Computed values

At the BEEF-vdW level, CrAs [Pnma] shows a spin moment per Cr atom of 2.58 μB and a spin moment per As atom of 0.09 μB. Measurements on it find an ordered moment of 1.7 μB (MnP type, for Cr, double helical order).